We ran r²SCAN+rVV10//rev-vdW-DF2 on the reaction of gaseous ZrF4 with 2 Si2H6(g) to give solid ZrSi2, 2 SiF2(g) and 6 H2(g) (remark: this method missed its lab check, putting depositions too far uphill) and found that its electronic reaction energy ΔE_r is 2.22 eV, its Gibbs reaction energy at 200 °C, all gases at 1 bar each is -0.68 eV, its Gibbs reaction energy at 300 °C, all gases at 1 bar each is -1.22 eV and its Gibbs reaction energy at 400 °C, all gases at 1 bar each is -1.76 eV. When the reaction OH* + N2H4 → NHNH2* + H2O (surface group's replacement) on hydroxylated α-Al2O3(0001), with 15.3 bridging OH per nm² (1.37 nm² cell) is calculated with RPBE//r²SCAN+rVV10 (remark: not checked against measurements), the adsorption energy prior to reaction (negative values indicate binding) is -0.19 eV and the energy of the separated products relative to the separated reactants for the best site identified is 1.03 eV. When the ligand transfer F* + TiCl4 → Cl* + TiFCl3, which hands Cl to a top Zr atom (originally bonded to 6 F) on amorphous form of ZrF4 (1.39 nm² surface cell) is calculated with transition-state theory on ωB97M-V//r²SCAN+rVV10 (remark: r2SCAN+rVV10 missed its lab check on barriers; a higher saddle may lie on the way; one site of one small amorphous model; the products lie above the transition state), the log10(rate/s⁻¹) per free site, from the gas at 1 Torr and 350 °C is 4.1. When V at the coincidence interface between Cu(111) and bcc Ta(110) (0.78 nm² of interface per solute atom, supercell with 14:10 surface cells, rotation angle 10.2°, in-plane strains in Ta of 3.1% and -2.7%) is calculated with DFT-r2SCAN (remark: this method missed its lab check; an idealized interface, with no sites tried inside the Ta; the conductor would break within itself first), the change in Griffith work of interfacial separation per solute atom (Rice-Wang, negative if embrittling), solute on the tantalum fracture surface is 0.37 eV and the change in ideal work of separation per area, solute remaining on the Ta surface is 0.08 J m⁻². We ran harmonic transition-state theory on optB88-vdW//rev-vdW-DF2 on the reaction SiH3CH3* → CH3* + SiH3* on Co/Si-terminated CoSi(100) precovered with 1.9 (EtCp) per nm² (surface cell area 1.56 nm²) (remark: the same calculation in rev-vdW-DF2 missed its lab check on clean surfaces' barriers; it may split as it lands) and found that its log10 of the forward rate coefficient in s⁻¹ at 200 °C is 1.6, its log10 of the forward rate coefficient in s⁻¹ at 300 °C is 3.4 and its log10 of the forward rate coefficient in s⁻¹ at 400 °C is 4.6. We ran DFT-r2SCAN on a silicon-on-boron substitution adjacent to a carbon-on-boron substitution (SiB–CB) in hexagonal BN (at the measured lattice, charge +1, C1 symmetry, atom: the defect's C, with 3 N as neighbours) and found that its largest wavenumber from the one-atom partial Hessian (rest of the lattice frozen) is 1251 cm-1, its single-atom vibrational frequency along the axis of intermediate stiffness with all other atoms frozen is 1185 cm-1 and its lowest principal Einstein frequency of the atom with the rest of the lattice held fixed is 669 cm-1. We ran ωB97M-V/C-PCM//B3LYP-D4 on the Ge–N bond-breaking reaction of GeF3-NH2 (a cluster representing an oxidized germanium nitride surface) with F⁻ in water (explicit solvation by 3 further H2O, 1 mol dm⁻³ etchant, by an associative mechanism) (remark: this method missed its lab check; the change with temperature is unreliable) and found that its lg(k/s⁻¹) per bond from Eyring theory at 80 °C and c(etchant) = 1 mol/L is 3.1. We ran r²SCAN+rVV10 on Co_2/Cl:Si(100)-(2×1), each dimer atom singly Cl-capped (lowest-energy structure found, surface reactions included) (remark: an atom lies within the surface; the lowest form lies wholly beneath the top layer; it reacts with the surface, and a lower structure may well be missing) and found that its shortest Co-Co bond length in the cluster is 2.44 Å, its d_min(Si_surf) is 2.18 Å, its Bader charge transfer from the cluster to the support (positive when the cluster loses electrons) is -0.97 e, its cluster net spin magnetic moment from Hirshfeld analysis is 1.4 Bohr magnetons and its adhesion energy of the cluster to the support, without cluster relaxation energy (positive = attractive) is 5.74 eV. We ran RPBE on rescaled r²SCAN geometries on a freestanding [001]-oriented nanowire, 0.75 nm in diameter, of Al3 Ti1 (I4/mmm) (D022, Al18Ti6 per repeat unit, i.e. 24 atoms) (remark: this method missed its lab check on elements' work functions; partly reconstructed from the ideal cut) and found that its WF is 3.74 eV. We ran r²SCAN on HSE06 geometries on an oxygen-on-nitrogen substitution adjacent to an oxygen-on-nitrogen substitution (ON–ON) in Al1 N1 (charge -1, spin 1/2, about C1 symmetry, nucleus: N with 4 Al at 1.87 to 1.93 Å, 1.93 Å from the atom with the most spin) (remark: this charge is never the stable one) and found that its ¹⁴N NQCC is 0.22 MHz and its Voronoi spin population of the atom is 0.050 electrons. When a bilayer of GaSe-type GaInS2 (S-Ga-In-S from the bottom) on SnS2 sliding from AbC AbbA to AbC BccB stacking (sites labeled bottom to top, uppercase for anions and lowercase for cations, strained to the same lattice parameter) is calculated with rev-vdW-DF2 (remark: not checked against measurements; this method probably binds layers somewhat too strongly), the interlayer binding energy (in AbC AbbA stacking) is 16.47 meV/Å², the ΔE_s per unit cell, starting from AbC AbbA stacking is 19.34 meV per unit cell, the areal sliding barrier from AbC AbbA stacking is 1.627 meV/Å^2 and the energy barrier to sliding out of AbC BccB stacking is 15.60 meV per unit cell. When the gas-phase reaction CH3CH2NH2 → CH2NH2 + CH3 is calculated with a collision-limit estimate on ωB97M-V//PBE0-D3(BJ) with Lindemann falloff (remark: not checked against measurements), the decadic logarithm of the maximum rate coefficient in s⁻¹ at 300 °C in 100 Pa of N2 is -12.7.